Computed values

crystal; system; theory; remark; log10(R_Mo(110)/R_Si3N4) for uptake at 150 °C
clean Mo(110) vs. a-Si3N4, σ(NH2) = 4.3 nm⁻², σ(NH) = 4.3 nm⁻²; "initial uptake of Mo(C6H6)2 after the inhibitor acetic acid (100 Pa; a layer with a one-molecule gap in each cell wherever it stays), at 10 Pa precursor"; transition-state theory on r²SCAN+rVV10 (no better than guessing on published processes); "this method missed its lab check on sticking probabilities; first steps on ideal surfaces, not a film's selectivity; one patch of a glass that a learned potential made; the slab has a lower form; this approach missed its lab check on selectivity; uptake on Si3N4 is rough"; 3.9